Compound  System  Functional  Remark  Surface energy [J/m²]
(101) surface of non-polar orthorhombic (Pbcn) Hf0.5Zr0.5O2  bare, lowest termination found  r²SCAN+rVV10  not checked against measurements  1.79